Simulation summary

rev-vdW-DF2//r2SCAN+rVV10 run on HfO2(-111) (monoclinic, hydroxylated, terminal OH 2.3/nm², bridging OH 2.3/nm²), reaction Hf(NEtMe)4 → Hf(NEtMe)3* + NEtMe* (with further changes of bonds; Hf(NEtMe)4 = tetrakis(ethylmethylamido)hafnium), 1.31 nm² cell (remark: not checked against measurements; other bonds change too) finished: reaction energy before product desorption, relative to the separated reactants, with the surface annealed = -2.80 eV
r2SCAN+rVV10 run on clean (100) surface of TiN, MoCl5 adsorbed on a full inhibitor layer of 1,3-diisopropylimidazol-2-ylidene (bound by IiPr → C9H15N2* + ½ H2; 1.7 per nm²), less one molecule per cell,, 1.78 nm² cell (remark: not checked against measurements; its electronic state is in doubt) finished: adsorption energy of the intact molecule, negative when bound = -6.72 eV
transition-state theory on ωB97M-V//r2SCAN+rVV10 run on amorphous SiO2 with 4.1 OH per nm², bis(N,N'-diisopropylacetamidinato)manganese adsorbed, 1.45 nm² cell (remark: not checked against measurements; one patch of a glass that a learned potential made; the slab has a lower form) finished: activation energy for molecular desorption from the Arrhenius equation at 250 °C = 1.84 eV, log10 of the molecular desorption rate constant in s⁻¹ at 150 °C = -0.3, log10 of the molecular desorption rate constant in s⁻¹ at 250 °C = 3.9, log10 of the molecular desorption rate constant in s⁻¹ at 350 °C = 6.7, log10 of the molecular desorption rate constant in s⁻¹ at 450 °C = 8.7